formula; space group; method; tuned share of exact exchange at short range [%]; spread of the Wannier function that it's tuned on [Å²]
Cu2BH3S4; P1; an optimally tuned hybrid (PBE-based); 26.7; 0.61
ZnSO4; I-4; an optimally tuned hybrid (PBE-based); 36.3; 1.27
MoNICl2; P-1; an optimally tuned hybrid (PBE-based); 33.2; 2.37
ScInF6; Fm-3m; an optimally tuned hybrid (PBE-based); 43.4; 0.58
KZnP; P63/mmc; an optimally tuned hybrid (PBE-based); 23.7; 3.56
SrY2Se4; P2/m; an optimally tuned hybrid (PBE-based); 37.2; 2.45
CdIn2Se4; I-42m; an optimally tuned hybrid (PBE-based); 30.3; 2.72
CaMg4ZnP4; P3m1; an optimally tuned hybrid (PBE-based); 28.6; 3.03
minrecordite CaZn(CO3)2; -; an optimally tuned hybrid (PBE-based); 34.1; 2.06
Ba2LuO3Br; P4/nmm; an optimally tuned hybrid (PBE-based); 24.7; 1.59
matlockite-type BiOBr; -; an optimally tuned hybrid (PBE-based); 36.4; 2.33
Rb2TiSe3; Cmcm; an optimally tuned hybrid (PBE-based); 33.0; 2.51
vacancy-ordered double perovskite K2PdCl6; -; an optimally tuned hybrid (PBE-based); 36.3; 2.68
Ba2TeF2; I4/mmm; an optimally tuned hybrid (PBE-based); 36.9; 4.40
RbBeSbF6; P21; an optimally tuned hybrid (PBE-based); 47.6; 4.83
Cs2HfF6; Fm-3m; an optimally tuned hybrid (PBE-based); 42.8; 1.37
K2Sr2NF3; R-3m; an optimally tuned hybrid (PBE-based); 16.4; 2.39
KAuS2; P4/mbm; an optimally tuned hybrid (PBE-based); 24.6; 2.18
Ta3SBr7; Cm; an optimally tuned hybrid (PBE-based); 15.1; 6.52
baddeleyite-type NbON; -; an optimally tuned hybrid (PBE-based); 11.7; 2.03
SrSO4; I41/a; an optimally tuned hybrid (PBE-based); 40.5; 3.26
KIO3; R3c; an optimally tuned hybrid (PBE-based); 28.5; 2.65
Cd2PtO4; Pbam; an optimally tuned hybrid (PBE-based); 19.0; 0.95
LuBi3O4Se2; Amm2; an optimally tuned hybrid (PBE-based); 25.0; 3.48